DFT results

| formula | case | method | remark | result |
|---|---|---|---|---|
| transition state in the aqueous oxidation of the Ge-H bond of Ge(GeH3)(SiH3)2-H (a cluster model of SiGe) by HO2⁻ | 3 further explicit waters, etchant at 1 mol/L, one-step oxidation; at this point: Ge-O forms, H-O forms, Ge-H breaks and O-O breaks | ωB97M-V/SMD//B3LYP-D4 | probably too high, as this functional overestimates saddles with a long O-O bond | Ge-H Wiberg bond order (bond to the leaving group) 0.62; intrinsic atomic orbital charge on the central Ge -0.08 e; intrinsic atomic orbital charge on the leaving H 0.10 e; Ge-O Wiberg bond order (forming bond) 0.18 |
| intermediate in the aqueous oxidation of the Ge-H bond of Ge(GeH3)(OH)2-H (a cluster model of germanium) by H2O2 | 3 further explicit waters, etchant at 1 mol/L, multistep oxidation; at this point: adduct | ωB97M-V/SMD//B3LYP-D4 | - | Ge-H Wiberg bond order (bond to the leaving group) 0.90; intrinsic atomic orbital charge on the central Ge 1.02 e; intrinsic atomic orbital charge on the leaving H -0.12 e |